- monoclinic AlMoO₃ (space group #11): r2SCAN+U bulk modulus B 126 GPa
- triclinic TlAg₁₆Al₁₅Te₈S₂₄ (space group #1): r2SCANh formation enthalpy -0.77 eV per atom
- Li2CuVS4 (space group I-42m), (213) surface: r²SCAN surface energy per unit area 0.35 J m-2
- tetragonal NbMnSb (space group #129): r²SCAN E(lowest non-FM order) − E(FM) -90 meV per magnetic atom
- orthorhombic trinickel boride(001) surface (space group #62), spin polarization neglected: r2SCAN+rVV10 surface energy per unit area 2.90 J m-2
- trigonal Pd₂Pt₂Cu (space group #164): r²SCAN mass density 15.27 g/cm3, decomposition energy (negative if stable) 73 meV per atom, cohesive energy (E_coh) 4.72 eV per atom, Fermi-level density of states 1.25 per eV per atom
- tetragonal Ta₄Nb₄InSe₃ (space group #99): optB88-vdW cell volume per atom 19.1 Å^3/atom
- Li2Ca6Mg3ZrS12 (space group C2/m): r²SCAN mass density 2.73 g/cm3, decomposition energy (negative if stable) 34 meV per atom, cohesive energy (E_coh) 4.62 eV per atom
- monoclinic CaFe₅O₉ (space group #14): r2SCAN+U magnetic moment per atom 0.00 μB per atom
- orthorhombic CsMoTcO₇(150) surface (space group #36): r2SCAN+U+rVV10 (remark: perhaps lowered by a distortion) surface energy per unit area 0.33 J m-2
- orthorhombic BiAlSe₃ (space group #40): an optimally tuned hybrid (PBE-based, with a spin-orbit correction) calculated Eg^dir − Eg (optimally tuned hybrid) 0.27 eV
- Cu3Au-type HfPt₃: r²SCAN formation enthalpy -1.15 eV per atom; vs lab value: HfPt3 (P63/mmc): formation enthalpy -513 kJ/mol, or -1.33 eV/atom (298 K)